{"formula": "rhombohedral Hg₅SSeTe₃", "sg": "R3m, rhombohedral", "case": "under uniaxial strain of +1% in the [0001] direction", "xc": "HSE06", "calculated band gap [eV]": 0.00}